Task: estimate the PET-OMat-S (machine-learned potential) result for NiAg3 [Pm-3m].
Answer: K_0 108 GPa

Q: What does MACE-MPA-0 (machine-learned potential) give for Ta2NbC3 [Ima2]?
A: The K_0 is 259 GPa.

Task: estimate the GGA-PBE result for orthorhombic GeSiO4 [Cmmm].
Answer: K_0 244 GPa

Task: estimate the PET-OMat-S+D3(BJ) (machine-learned potential) result for wurtzite InAs [P63mc].
Answer: K_0 53 GPa
Measurements on InAs (F-43m) find a bulk modulus of 57.94 GPa.

Q: What does GGA-PBEsol give for cubic Au4OS [P-43m]?
A: The K_0 is 101 GPa.

Task: estimate the rigid-ion Morse (force field) result for orthorhombic MgZn6O7 [Imm2].
Answer: K_0 147 GPa

Q: What does MACE-MPA-0 (machine-learned potential) give for trigonal Al7Ge2Si7 [P3m1]?
A: The K_0 is 57 GPa.

Task: estimate the MACE-MPA-0 (machine-learned potential) result for chalcopyrite MgGeAs2.
Answer: K_0 56 GPa

Q: What does GGA-PBE give for trigonal MoWCO [P3m1]?
A: The K_0 is 245 GPa.

Q: What does PET-OMAD-S (machine-learned potential) give for orthorhombic Ta2O5 [Pmmn] (remark: doubtful)?
A: The K_0 is 221 GPa.

Q: What does vdW-DF-cx give for rhombohedral MgCdSe2 [R-3m] (keeping the MgZnSe2 lattice)?
A: The K_0 is 100 GPa.

Task: estimate the rev-vdW-DF2 result for B3N2As [Cm].
Answer: K_0 139 GPa

Q: What does MACE-MPA-0 (machine-learned potential) give for tetragonal Ba2PbSnO6 [P4/mmm]?
A: The K_0 is 113 GPa.

Q: What does MACE-MPA-0 (machine-learned potential) give for cubic Zn2Ta2O7 [Fd-3m]?
A: The K_0 is 139 GPa.

Q: What does PET-OMAD-S (machine-learned potential) give for ZrTiCu2 [Amm2]?
A: The K_0 is 123 GPa.

Q: What does r²SCAN give for rock-salt TiN [Fm-3m]?
A: The K_0 is 296 GPa.
Experimentally, it has a bulk modulus of 318 GPa (rock-salt).

Q: What does PET-OMat-S (machine-learned potential) give for triclinic CaCuV4O12 [P-1]?
A: The K_0 is 35 GPa.

Q: What does GGA-PBEsol give for LiScS2 [R-3m]?
A: The K_0 is 60 GPa.

Q: What does GGA-PBEsol give for cubic Cu3SbTe4 [Pm-3m]?
A: The K_0 is 72 GPa.

Task: estimate the Stillinger-Weber (force field) result for trigonal HgZn3S2Te2 [P3m1].
Answer: K_0 85 GPa

Q: What does SevenNet-l3i5 (machine-learned potential) give for TiSn3S4Se4 [C2/m]?
A: The K_0 is 32 GPa.

Q: What does PET-OMat-S (machine-learned potential) give for hcp Fe?
A: The K_0 is 206 GPa.
When Fe (α, Im-3m) is measured, the bulk modulus is 170 GPa.

Q: What does SevenNet-0 (machine-learned potential) give for tetragonal La2PdTi3O10 [I-4m2]?
A: The K_0 is 109 GPa.

Task: estimate the SevenNet-0 (machine-learned potential) result for trigonal CdHgZn2S4 [P3m1].
Answer: K_0 56 GPa